First-principles data

When Na<sub>2</sub>ZnSiSe<sub>4</sub> (I-4) is calculated with DFT-HSE06, the theoretical VBM–CBM gap is 3.24 eV.